Computed values

## Ti₄Mg [Immm]
r²SCAN results
resistivity times mean free path along worst axis: 60.7 ×10⁻¹⁶ Ω m²